According to PBE, monoclinic InBiSb<sub>2</sub>Se<sub>2</sub>Te<sub>4</sub> (Pm, monoclinic) has a density of 6.169 g/cm³, a mean distance to the nearest neighbour of 2.906 Å, a lattice constant a of 7.399 Å, a lattice constant b of 4.275 Å, a lattice constant c of 10.69 Å and a β of the conventional cell of 100.5 °. According to PBE, a sheet of ordered W<sub>0.5</sub>Mo<sub>0.5</sub>SeS<sub>0.5</sub>Te<sub>0.5</sub> (remark: doubtful) has an ionization potential of 5.6 eV. At the r2SCAN level, the (010) face of monoclinic Fe-Co-Ni compound Fe<sub>3</sub>CoNi<sub>2</sub> (C2/m, monoclinic) (5.4 Å film) shows a density of states within about 0.2 eV of the Fermi level of 0.840 states/eV per atom, a spin polarisation near the Fermi level of -68.38 % and a largest spin moment on one atom of 3.174 μB. At the PBE level, a (001) film of cobalt (about 14 Å thick, with Rh for the outermost Co) shows a density of states within about 0.2 eV of the Fermi level of 1.421 states/eV per atom, a spin polarisation near the Fermi level of -38.20 % and a largest spin moment on one atom of 1.648 μB.